Formula	Space group	System	Theory	Remark	Formation energy [eV per atom]
Sn4Ge3Si3	Imm2	-	MACE-MPA-0 (machine-learned potential)	-	0.11
SnGeSi4	P3m1	-	GGA-PBE	-	0.10
Al2C4Hf3Ta3	P3m1	-	MACE-MPA-0 (machine-learned potential)	-	-0.71
PbSnSTe	Pmm2	-	LDA	-	-0.36
O6PbSnSr2	I4/m	-	SevenNet-0 (machine-learned potential)	-	-1.98
CoCuNb	Imma	-	PET-OMat-S (machine-learned potential)	-	0.01
C3HfVW	P-3m1	ordered P-3m1 structure with 33% unlike-atom pairs	GGA-PBE	-	-0.42
Mg3ZnO4	R-3m	-	SevenNet-l3i5 (machine-learned potential)	-	-2.35
O6Pb2SnTi	P4/mmm	-	GGA-PBEsol	doubtful: it includes the strain energy of another functional's geometry	-1.87
AlGaN5Sc3	R3m	-	MACE-MPA-0 (machine-learned potential)	-	-1.40
Mn2Te3	R-3	-	AM05	doubtful: it includes the strain energy of another functional's geometry	-0.12
BST50	P4/mmm	-	GGA-PBE	doubtful	-3.12
CdN2Si	P3m1	-	PBE+D3	doubtful: it includes the strain energy of another functional's geometry	-0.22
Al2NiRu	P4/mmm	-	GGA-PBEsol	-	-0.71
Ni3Pd	Pmmn	-	GGA-PBE	-	0.05
ordered Sn0.75Si0.25O2	Cmmm	-	LAK	doubtful: it includes the strain energy of another functional's geometry	-2.12